According to r2SCANh, CaSnPbTe3 (space group Imm2) has a theoretical band-gap energy of 1.47 eV.